NiSi (space group Pnma), Pᵢ diffusion, at rest P takes a site of Ni and pushes that atom out, at the highest saddle for diffusion along [010], P next to 4 Si and 6 Ni by DFT-r2SCAN -> shortest P-Si interatomic distance 2.23 Å, shortest P-Ni interatomic distance 2.23 Å, d(P–nearest ideal Si site) 1.81 Å
amorphous HfO₂ with 6.7 OH/nm², reaction Hf(NMe2)4 → HfC8H24N4(H)* (in which the surface's O-H bond parts, with what it took from the surface in brackets; Hf(NMe2)4 = tetrakis(dimethylamido)hafnium) at a full inhibitor layer of bis(dimethylamino)dimethylsilane (bound by SiMe2(NMe2)2 + H* → SiC4H12N* + C2H7N; 1.7 per nm²), surface cell area 1.19 nm² by ωB97M-V//r2SCAN+rVV10 (remark: not checked against measurements; a product has no bond to the surface, and might desorb; one patch of a glass that a learned potential made) -> reaction energy from the separated reactants to the adsorbed products -0.47 eV
the reaction AlH2(N(CH3)2)* → AlH2* + N(CH3)2* on W(110) by optB88-vdW//rev-vdW-DF2 (remark: the same calculation in rev-vdW-DF2 missed its lab check) -> ETS − EIS, with the adsorbed reactant as initial state 0.47 eV, TS energy vs. gas-phase reactant -2.83 eV
TaCl₅-adsorbed α-cristobalite SiO₂ (101) surface, 4.9 single silanol groups/nm², molecular adsorbate, areal density 0.61 nm⁻² by r2SCAN+rVV10 -> length of the shortest adsorbate-to-surface Ta-O bond 2.27 Å, min. d(H···Cl), H-bond with surface O-H as the donor 2.39 Å, largest Δr(Ta–Cl) upon adsorption 0.088 Å
gas-phase ion-pair formation e⁻ + GaMe2Cl → GaMe2⁺ + Cl⁻ + e⁻ by ωB97M-V//ωB97X-D3(BJ) (remark: not checked against measurements) -> 0 K thermochemical threshold energy 7.02 eV
single Sc atom on freestanding monolayer h-BN with a single B vacancy whose 3 rim atoms are exchanged for O, as adsorbed, periodic sheet model with 71 atoms by r2SCAN+rVV10 -> HOMO level, with the atom-side vacuum level as zero -2.48 eV, E_LUMO − E_vac (atom side) -1.71 eV
CF₂ on hydroxylated monoclinic ZrO₂(-111) with 4.5 bridging OH per nm², molecular adsorbate, areal density 0.75 nm⁻² by ωB97M-V//r2SCAN+rVV10 (remark: not checked against measurements; at best metastable, as a reacted form is lower in r2SCAN+rVV10) -> binding energy to the surface (negative if bound) -1.61 eV
adsorbate-free β-Si₃N₄(0001), In atom (bonded to 3 N of the surface) of reacted InMe3 (split into In (on N) and 3 × CH3 (on Si)), θ = 0.67 nm⁻² by PBEsol ΔSCF on r2SCAN+rVV10 geometries (remark: not checked against measurements; the surface is metastable, as it has a lower form; other products may be lower) -> BE(In 3d5/2) − BE(In 3d5/2, In bonded to 3 C in gaseous InMe3) 0.43 eV
perovskite (SrTiO₃)_4 cell with Ga occupying 1 and Nb occupying 1 of the Ti positions, lowest arrangement found, stress-free, space group P4/m, pseudocubic axes a ≤ b ≤ c, single domain at 0 K and fixed strain by DFT (LDA) (remark: the same calculation in r2SCAN+rVV10 missed its lab check; functionals disagree over twofold along one direction; functionals disagree on whether it's polar; omits the quantum motion that keeps real SrTiO3 non-polar) -> orientationally averaged static dielectric constant 195, static κ along the a axis 125, total (electronic + ionic) dielectric constant along b 125, static permittivity parallel to the c axis 335
S–Xe pair (neutral atoms, isolated), lowest-lying state found, rV(r)/(Z_1Z_2) in atomic units by scalar-relativistic r2SCAN (remark: not checked against measurements) -> ratio of the interatomic potential to the unscreened nuclear Coulomb repulsion at 0.6 Å 0.0448, ratio of the interatomic potential to the unscreened nuclear Coulomb repulsion at 0.7 Å 0.0316, ratio of the interatomic potential to the unscreened nuclear Coulomb repulsion at 0.8 Å 0.0230, ratio of the interatomic potential to the unscreened nuclear Coulomb repulsion at 0.9 Å 0.0174, ratio of the interatomic potential to the unscreened nuclear Coulomb repulsion at 1 Å 0.0133, ratio of the interatomic potential to the unscreened nuclear Coulomb repulsion at 1.1 Å 0.0101
gas-phase dissociation c-C4H2F6⁺ (rearranged) → C4HF6 (SMILES FC1(F)[CH]C(F)(F)C1(F)F) + H⁺, parent molecule: 1,1,2,2,3,3-hexafluorocyclobutane by ωB97M-V//ωB97X-D3(BJ) (remark: not checked against measurements) -> dissociation energy at 0 K 7.16 eV
substitutional Sc at the Ni site 0.2 Å below the Al/Ni-terminated NiAl(110) surface, Sc shifts off the site during geometry optimization by RPBE on rescaled rev-vdW-DF2 geometries (remark: the same calculation in rev-vdW-DF2 missed its lab check on pure metals) -> Sc_Ni defect formation energy (μ_Sc from solid Sc, μ_Ni from ferromagnetic bulk Ni) 0.40 eV, energy change on moving the impurity to this site from an equivalent site 4.2 Å below the surface -1.47 eV
gaseous Nb(OMe)2, name: dimethoxoniobium by PBE0-D3(BJ)//ωB97X-D3(BJ) (remark: not checked against measurements) -> vertical IP 6.82 eV, adiabatic ionization energy (AIE) 6.76 eV, vertical electron affinity EA_v 0.26 eV, adiabatic electron affinity EA_ad 0.31 eV, vertical detachment energy (VDE) of the anion 0.31 eV
amorphous InGaZnO₄ cooled from the melt at 270 K/ps, Zn atom (bonded to 5 O; to 4 O without the defect; 3.46 Å from the defect) at an O vacancy holding two H (charge +2; as one H on metal and a hydroxyl; the missing O was bonded to 1 In, 1 Ga and 2 Zn; nearest metals Ga at 1.8 Å, Zn at 2.1 Å, In at 2.3 Å, Zn at 2.5 Å and Zn at 3.3 Å) by LAK on r2SCAN geometries (remark: such values missed their lab check; a learned potential made the glass) -> ⁶⁷Zn NMR quadrupolar coupling parameter C_Q -28.0 MHz
Ti3AlC2 (space group P63/mmc) by LAK (remark: not checked against measurements) -> combined area of the spin-up and spin-down Fermi surfaces 15.1 Å⁻², ⟨vF⟩ 4.65 ×10⁵ m/s, density of states at the Fermi level 0.281 states/(eV atom)
free-standing Al₂O₃(100) (θ parent phase, C2/m, thickness of 6 cation layers), 1 H₂O adsorbed per side per 33 Å², (2×1) surface unit cell, indices of the 11.8 × 2.9 × 5.6 Å bulk cell by r2SCAN on r2SCAN+rVV10 geometries (remark: not checked against measurements) -> total energy minus the energies of α-phase bulk (corundum, R-3c) and isolated H₂O at 0 K 131.8 meV per cation, energy of the crystal that it was cut from relative to the bulk α (corundum, R-3c) phase 54.6 meV per cation